DFT results

formula  theory  first level above the VBM [eV]  depth of the last level below the conduction band edge [eV]  decimal logarithm of the dark-current density Jd [A/cm²]
Te–Ga in 12 µm of silicon, doped to 2e14 cm⁻³  VASP (PBE, one k-point)  0.836  0.318  -19.0